Simulation summary

compound, system, method, remark, result
amorphous Al2O3 with a surface OH density of 7.2 nm⁻², "Cl atom (bonded to In; Cl-In 2.36 Å) of intact adsorbed InCl3, adsorption density 0.90 nm⁻²", PBEsol ΔSCF on r2SCAN+rVV10 geometries, "not checked against measurements; one small patch, and a learned potential made the glass; the surface is metastable, as it has a lower form; a bond of the surface opens", Cl 2p3/2 core-level shift with respect to In-bound Cl in gaseous InCl3 -2.96 eV
hydroxylated α-quartz SiO2(0001) (9.7 geminal silanols/nm²), "ordered monolayer of the aminosilane C8H21NSi (O-H* + R-SiMe2(NMe2) → O-SiMe2R* + HNMe2, R = butyl), 2.44 × 10¹⁴ molecules/cm², 2 per cell", optB88-vdW on rev-vdW-DF2 geometries, not checked against measurements, grafting energy per molecule from the vapour onto the ungrafted surface (favourable when negative) -1.06 eV